Calculated properties

According to HSE06 hybrid DFT, the yttrium molybdenum oxide Y6MoO12 in #148 has a calculated least direct gap of 3.71 eV and a calculated band gap with spin-orbit coupling of 3.64 eV.

According to r2SCAN+rVV10, the cesium yttrium indium bromide CsYIn2Br6 in #146 has a calculated least direct gap of 3.56 eV.

At the HSE06 hybrid DFT level, the potassium lutetium chloride K3LuCl6 in #148 shows a calculated least direct gap of 6.67 eV and a calculated band gap with spin-orbit coupling of 6.64 eV.

According to r2SCAN meta-GGA, InSb2O4Br in #123 has a calculated least direct gap of 2.10 eV and a calculated band gap with spin-orbit coupling of 1.33 eV.

According to GW (G0W0 from r2SCAN), the barium bismuth oxide Ba8Bi4O17 in #1 has a calculated least direct gap of 2.80 eV, a quasiparticle weight at valence top of 0.75, a quasiparticle weight at conduction bottom of 0.77, a calculated band gap with spin-orbit coupling of 1.94 eV and a calculated least direct gap with spin-orbit coupling of 2.76 eV.

At the HSE06 hybrid DFT level, barium monoferrite (BaFe2S4) in I4/m shows a calculated least direct gap of 2.66 eV.

At the HSE06 hybrid DFT level, the barium gallium iodide BaGa2I4 in #12 shows a calculated least direct gap of 2.98 eV, a calculated band gap with spin-orbit coupling of 2.86 eV and a calculated least direct gap with spin-orbit coupling of 2.88 eV.

At the HSE06 hybrid DFT level, Sr3GeBr2 in Immm shows a calculated least direct gap of 0.48 eV, a calculated band gap with spin-orbit coupling of 0.46 eV and a calculated least direct gap with spin-orbit coupling of 0.48 eV.

At the HSE06 hybrid DFT level, CaCoGe2O6 in C2/c shows a calculated least direct gap of 3.39 eV.

At the HSE06 hybrid DFT level, TaPNCl7 in #14 shows a calculated least direct gap of 4.42 eV, a calculated band gap with spin-orbit coupling of 4.35 eV and a calculated least direct gap with spin-orbit coupling of 4.37 eV.

According to HSE06 hybrid DFT, the actinium silver mercury fluoride AcAg2HgF8 in #2 has a calculated least direct gap of 0.07 eV.

At the HSE06 hybrid DFT level, C19H17BrO2 in #4 shows a calculated least direct gap of 4.18 eV and a calculated band gap with spin-orbit coupling of 4.14 eV.